DFT results

tetragonal As2 In4 N1 Sb1 [#121] (pressure: 0.5 GPa) was studied in PBEsol (remark: without LO-TO splitting), where its top zone-centre optical mode equals 478 1/cm.
Within HSE06, hexagonal S1 Te1 Ti1 [#187] is found to have a DOS near E<sub>F</sub> (about ±0.2 eV) of 0.286 states/eV per atom, a spin polarisation near the Fermi level of 40.34 % and a maximum spin magnetic moment on a single atom of 0.119 Bohr magnetons.
Within HSE12+SOC, trigonal Al1 As2 Bi2 In3 [#156] is found to have a calculated band-gap energy of 0.00 eV.
tetragonal Ge1 La1 P1 Pd1 [#129] was studied in PBEsol, where its bulk modulus B equals 90 GPa.
Within r2SCAN, trigonal Ag1 H6 Rb2 Rh1 [#164] (-4.5% (0001) biaxial strain, out-of-plane dimension fixed) (remark: without LO-TO splitting) is found to have a top zone-centre optical mode of 1849 1/cm.
tetragonal Co1 Cu2 N1 Pd1 [#123] ((001) biaxial strain, ε = -4.5%) was studied in r2SCAN, where its maximum spin magnetic moment on a single atom equals 1.726 Bohr magnetons.
monoclinic Br4 O1 Tl1 W1 [#12] (+1.6% (100) biaxial strain, out-of-plane dimension fixed) was studied in r²SCAN+rVV10 (remark: doubtful: two programs disagree under rVV10), where its total energy per atom referenced to zero strain equals 6.388 meV/atom.
trigonal Al1 As1 Ga1 Sb1 [#156] was studied in PBEsol, where its Debye temperature Θ<sub>D</sub> from the average sound velocity equals 300.8 K.